Simulation summary

HSE gives the Ta-H pair (Ta(Zr)–H(i)) in baddeleyite (ZrO2) (charge +1, spin 1/2, about C1 symmetry, nucleus: Ta with 7 O at 2.06 to 2.20 Å and 1 H at 2.36 Å, part of the defect and with the most spin) (remark: transition-metal guests' couplings missed their lab check; this charge is never the stable one; much of the isotropic part may be the PAW potential's error; the PAW potential made test molecules' isotropic parts too large; the orbital term is left out, and may be large; the isotropic part lacks core polarization; in a test radical the isotropic part was over 25% off the all-electron value) a Fermi contact term of the ¹⁸¹Ta hyperfine coupling of -450 MHz.
HSE06 ΔSCF on r²SCAN+rVV10 geometries gives an O atom (in CH4AlO; bonded to H and Al, and to Hf of the surface; accepting an H bond from O, donating an H bond to O) of the adsorbed product of the step O-AlMe2* + H2O → O-AlMe(OH)* + CH4 (earlier: AlMe3 monomer binds at O-H and loses Me as CH4) on am-HfO2 with a surface OH concentration of 6.7 per nm² (coverage 0.84 per nm²) (remark: not checked against measurements; one small patch, and a learned potential made the glass; the product may have lower forms) an EB(O 1s) − EB(O 1s of O bonded to 2 H in gas-phase H2O) of -3.42 eV.
ωB97X-D3(BJ) gives gaseous La(SiMe3)Cl2 (name: dichloro(trimethylsilyl)lanthanum) a ZPVE of 3.074 eV.
ωB97M-V/SMD//B3LYP-D4 with no outer waters predicts that the aqueous equilibrium [Hf(OH)6]²⁻ + C9H7NO ⇌ [Hf(C9H6NO)(OH)5]²⁻ + H2O (ligand, in any protonation state: 8-hydroxyquinolinate) (remark: not checked against measurements, and ωB97M-V/SMD's mean absolute error on binding constants is 9.3 log units) has a common logarithm of the reaction equilibrium constant at 25 °C of 1.7 and a standard free energy of reaction (ΔG°_r, 25 °C) of -9.6 kJ mol⁻¹.
r²SCAN on r²SCAN+rVV10 geometries predicts that a C atom (bonded to 3 H and N; one of 8 alike) of intact adsorbed Hf(NMe2)4 on Pd(111) (clean surface) (coverage 0.95 per nm²) has a Bader effective charge of carbon in the ground state of 0.29 e, a final-state Bader charge of C, including the core-hole charge of -0.79 e, a ΔN_Bader of the adsorbate (core-hole state minus ground state, overestimates charge transfer) of 0.58 and a highest minus lowest initial-state C 1s core-level shift (CLS) among like atoms of 0.29 eV.
r²SCAN gives an O atom (of a hydroxyl; neighbours Zn at 1.95 Å (which has 4 O), Zn at 2.00 Å (4 O); H at 0.983 Å; 0.98 Å from the defect) at interstitial H (charge +1; as a hydroxyl; nearest metals Zn at 2.4 Å, Zn at 2.6 Å, Zn at 3.1 Å, Ga at 3.1 Å and Zn at 3.1 Å) in amorphous Ga-Zn oxide (Ga:Zn = 1:5) (remark: not checked against measurements; a learned potential made the glass; without the cell's charged background, about 0.2 eV higher per unit of positive charge; with the core hole its sign may differ) an initial-state oxygen 1s core-electron binding energy minus its mean value in the film without defects of 0.60 eV and a defect-induced initial-state shift in the O 1s binding energy of the same atom of 1.01 eV.
HSE gives the Au-Sn pair (Au(Si)–Sn(Si)) in Si (charge 0, spin 1/2, about Cs symmetry, nucleus: Si with 4 Si at 2.36 Å, 3.82 Å from the atom with the most spin, mean of 2 alike) a spin density integrated over the atom's Voronoi cell of 0.032 electrons, a site-projected net spin of s character (PAW sphere) of 0.003 electrons, an atomic p spin population ρp (PAW sphere) of 0.013 electrons and a d contribution to the site's PAW-sphere spin magnetisation of 0.001 electrons.
TASK gives an N vacancy near the interface of SiO2 on GaN(1-100) (1.7 Å into the GaN from interface 1, at a site bonded to 4 Ga) (remark: one site in one model; the defect moves or rebonds away from this site; its rebonding leaves an atom further out short of a bond; the same calculation in HSE06 missed its lab check) an effective electron correlation energy, U_eff, of the defect in charge state +1 of 3.78 eV.
PBEsol ΔSCF on r²SCAN+rVV10 geometries predicts that an F atom (bonded to Al of the surface; accepting 2 H bonds from O) of reacted HF (split into F (on Al) and H (on O)) on OH-terminated α-Al2O3(1-102) with terminal and bridging OH densities of 4.1 and 4.1 nm⁻², respectively (coverage 0.82 per nm²) (remark: not checked against measurements; other products may be lower) has a F 1s binding energy shift relative to F bonded to H in gas-phase HF of -4.44 eV.
r²SCAN gives Mn substituting for Ru at the coincidence interface of RuAl(110) with Ti(0001) (one solute atom per 1.26 nm², matched at 10:18 surface cells, rotated by 5.3°, Ti strained by -2.2% and -4.2%) (remark: not checked against measurements; an idealized interface, with no sites tried inside the Ti; the conductor would break within itself first) an E_seg,FS (substitutional site in bulk RuAl, solute on the RuAl fracture surface, negative if favourable) of -0.56 eV.
r²SCAN gives the Ti-Zn pair (Ti(Al)–Zn(Al)) in AlN (in its lowest form at each charge) (remark: its two charges lie on unlike sites or axes; not checked against measurements) an acceptor ionization energy (1−/0) of 3.76 eV, a ∂(ε(0/-1) − E_VBM)/∂P of 13 meV/GPa and a ∂(E_CBM − ε(0/-1))/∂P of 29 meV/GPa.
HSE06-D3(BJ)//r²SCAN+rVV10 gives the ligand transfer F* + Si(CH3)4 → CH3* + SiF(CH3)3, which hands CH3 to a top Pb atom (originally bonded to 7 F) on β-PbF2(111) (1.35 nm² cell) (remark: r2SCAN+rVV10 missed its lab check on barriers; a lower path may exist; a surface atom is also pulled from its site) a forward activation barrier starting from the adsorbed reactant of 1.81 eV, an energy of the transition state relative to the isolated reactants of 1.34 eV and an overall barrier height with desorption, max(Ej − Ei) for state j after state i of 1.81 eV.
HSE gives an O dangling bond (backed by one Ge) with added H near the interface of GeO2 on Ge(111) (5.3 Å into the amorphous GeO2 from interface 2) (remark: one site in one model; a lower structure may be missing; not checked against measurements) a passivation energy E_pass vs. molecular H2 (EF = Ev + Eg/2 of Ge, exothermic if negative) of -2.21 eV.
r²SCAN+rVV10//rev-vdW-DF2 predicts that H2 adsorbed on Ru(10-15) precovered with 1.8 chd per nm² (1.69 nm² cell, chd: 1,3-cyclohexadiene) (remark: the same calculation in rev-vdW-DF2 missed its lab check on clean surfaces; an adsorbed state may be short-lived; it may split as it lands; the clean surface's cell may differ in width) has an adsorption energy penalty vs. the clean surface (positive = weaker binding) of 0.06 eV.
DD-PBE0 on HSE06 geometries gives K on Ga's site in wurtzite GaN (space group P63mc) (charge 0, spin 1, about Cs symmetry, nucleus: N with 4 Ga at 1.92 to 1.96 Å, 2.84 Å from the atom with the most spin, mean of 2 alike) a ¹⁴N Fermi contact hyperfine constant of 1.96 MHz, a dipolar hyperfine coupling T of ¹⁴N (A∥ = A_iso + 2T) of 1.29 MHz, a CQ(¹⁴N) of -0.18 MHz and a spin density integrated over the atom's Voronoi cell of 0.044 electrons.
PBEsol on r²SCAN+rVV10 geometries predicts that Zr in place of Al at the 180° domain wall on (21-30) in wurtzite AlN (an IDB* with a kink every 2½ cells, whose step moves those kinks, charge +1, one defect per 123 Å² of wall) (remark: not checked against measurements; uncorrected for its images' field, which can attract the wall) has a defect–wall interaction energy, with attraction counted as positive of 0.088 eV and a defect energy offset between the two domains, magnitude of 0.001 eV.
RPBE-D3//r²SCAN+rVV10 gives Zr(NMe2)4 adsorbed on bare α-quartz SiO2(0001), closed by siloxane bridges (coverage 0.70 per nm², intact) (remark: not checked against measurements) an adsorbate binding energy Eb (more negative = stronger binding) of -0.67 eV.
LAK on r²SCAN geometries gives an O atom (bonded to 3 In; 3.96 Å from the defect) at interstitial H (charge -1; as H on metal; nearest metals In at 1.9 Å, In at 2.0 Å, In at 2.9 Å, In at 3.3 Å and In at 3.4 Å) in glassy In2O3 (remark: such values missed their lab check; a learned potential made the glass; the structure isn't a minimum in HSE06; usually not the lowest form at this charge) an electric quadrupole coupling constant C_Q of the O-17 nucleus of 3.96 MHz.
B3LYP-D4/C-PCM gives the first intermediate in the aqueous cleavage of the B-O bond of B(OH)2-OSi(OH)3 (a cluster model of borosilicate glass) by HF2⁻ (6 further explicit waters, etchant at 1 mol/L, associative path; at this point: adduct) a d(B–O) for the bond to the leaving group of 1.458 Å, a length of the new B-F bond of 1.467 Å and a ∠(new bond, bond to LG) of 106 degrees.
ωB97X-D3(BJ) gives gaseous Cr(CO)4(PH3)⁺ (quartet, cation of: tetracarbonyl(phosphine)chromium) (remark: a ground state's spin is unsure) a net Hirshfeld charge on the Cr atom of 0.29 e, a sum of the C and O Hirshfeld charges in each carbonyl ligand of 0.10 e, a sum of Hirshfeld atomic charges over the phosphine ligand of 0.30 e, a Hirshfeld spin population ρ_spin(Cr) of 2.63, a Hirshfeld spin population on each CO ligand of 0.07 and a Hirshfeld spin population of the coordinated phosphine of 0.10.
PBE0-D3(BJ) on r²SCAN+rVV10 geometries gives one triplet O2 molecule in Y2O3 with an amorphous structure (at one cell's lowest site, centred 2.05 Å from the nearest atom of the undisturbed glass, closest contact O to O 2.58 Å) (remark: not checked against measurements; a learned potential made the glass; bonds of the glass change; the search can miss sites where the gas takes an electron or reacts; the gas is partly an ion, which semilocal DFT favours) a ΔE_sol (free gas → dissolved state, negative if exothermic) of 0.53 eV.
ωB97X-D3(BJ) gives the reactant complex of the gas-phase protolysis MnCp2 + CH3C(O)OH → Mn(CH3C(O)O)Cp + CpH (sextet) a H–C separation for the bond created by the reaction of 2.17 Å and a Mayer bond order of the H–C bond formed in the reaction of 0.10.
HSE06//r²SCAN+rVV10 predicts that the removal of one surface atom as Si(g) on 4H-SiC(000-1) terminated by one H per top-layer C atom, after adsorption of 24.4 O nm⁻² (0.98 nm² cell) (remark: not checked against measurements; a rebuilt layer, which a real surface needn't reach; an upper bound; on the hexagonally stacked one of this polytype's two terraces) has a ΔE_rem (minimum over sites found, any ligands supplied by the surface) of 11.90 eV.
HSE gives the Hf-H pair (Hf(Ge)–H(i)) in alpha-quartz GeO2 (space group P3121) (charge 0, spin 1/2, about C1 symmetry, nucleus: O with 2 Ge at 1.73 to 1.78 Å, 1.78 Å from the atom with the most spin) (remark: this charge is never the stable one) an atomic p spin population ρp (PAW sphere) of 0.016 electrons.
ωB97M-V/SMD//B3LYP-D4 gives the aqueous oxidation of the Si-Ge bond of SiH2(OH)-GeH3 (a cluster model of SiGe) by H2O2 with NH3 (3 further explicit waters, etchant at 1 mol/L, its parts already together, multistep oxidation) (remark: this method missed its lab check) a Gibbs free energy of the reactant complex relative to the separated reactants at 25 °C of 20.8 kJ mol⁻¹, a Gibbs free energy of the first transition state (Si-O bond formation and H transfer) relative to the separated reactants at 25 °C of 34.9 kJ mol⁻¹, a G(adduct intermediate) − G(separated reactants) at 25 °C of 21.4 kJ mol⁻¹, a relative free energy ΔG of transition state 2 (H transfer accompanying Ge–O formation and rupture of Si–Ge and O–O) at 25 °C with the separated reactants taken as zero of 45.6 kJ mol⁻¹ and a Gibbs free energy of the product complex relative to the separated reactants at 25 °C of -437.6 kJ mol⁻¹.
PBEsol on HSE06 geometries predicts that the La-W pair (La(Zr)–W(Hf)) in ZrHfO4 (space group Pc) (polar orthorhombic phase, Hf and Zr in alternate (001) planes, charge -2, spin 3/2, about C1 symmetry, nucleus: Hf with 7 O at 2.04 to 2.25 Å, 3.41 Å from the atom with the most spin) has a spin density integrated over the atom's Voronoi cell of 0.016 electrons.
HISS gives substitutional O at the C site near the interface between SiO2 and the polar faces of 4H-SiC (6.2 Å into the 4H-SiC from interface 2, the C face, (000-1), of 4H-SiC against SiO2, at a site bonded to 4 Si) (remark: one site in one model; shallow levels aren't counted) a stable charge state q at EF = EV (4H-SiC) of 2 e and a stable charge state at the CBM of 4H-SiC of 0.00 e.
r²SCAN on HSE06 geometries gives Cu on Hf's site in HfSiO4 (space group I41/amd) (charge -1, spin 1, about C2v symmetry, nucleus: O with 1 Si at 1.63 Å, 1 Cu at 1.99 Å and 1 Hf at 2.26 Å, 1.99 Å from the atom with the most spin, mean of 2 alike) a ¹⁷O quadrupolar coupling constant CQ of 4.56 MHz and a spin density integrated over the atom's Voronoi cell of 0.119 electrons.
rev-vdW-DF2 predicts that the surface reaction CoH(PF3)4_ads → Co(PF3)4_ads + H_ads on CoSi2(110), Co/Si termination has a Co-H separation at the saddle point for the dissociating bond of 2.33 Å, a modulus of the imaginary harmonic frequency of the transition structure on a rigid slab of 513 cm^-1, a net Bader charge of the adsorbate at the transition state of -0.63 e and an E_ZPE(TS) − E_ZPE(IS) of -0.11 eV.
r²SCAN with HSE06 band edges gives a substitutional Fe impurity at the Al site in YAG (Al5Y3O12) (space group Ia-3d) (on the 24d site with 4 O neighbours at a mean 1.77 Å) (remark: less sure for a partly filled d or f shell; a charge may not be stable; the carriers may be the host's own; the host's gap may be too narrow; this method missed its lab check) a trap level Et − Ev (2−/1−) of 5.97 eV and a trap depth Ec − Et (2−/1−) of 0.28 eV.
LC-ωPBE-D3(BJ)/SMD//B3LYP-D4 predicts that the Ge–O scission reaction between HF and a water-solvated germanium silicate cluster (GeF3-OSi(OH)3) (3 further explicit waters, etchant at 1 mol/L, associative path) (remark: this method missed its lab check; the change with temperature is unreliable) has a common logarithm of the transition-state theory (TST) rate per bond per second in 1 molar etchant at 80 °C of 6.5.
RPBE gives diffusion of the pair of substitutional Ta and a vacancy on Si sites along the (211) twin boundary in C11b WSi2 (remark: not checked against measurements) an activation energy for migration along [1-20] of 3.22 eV, an activation energy for migration along [21-5] of 3.61 eV and an excess migration barrier over bulk for the easiest direction of 1.90 eV.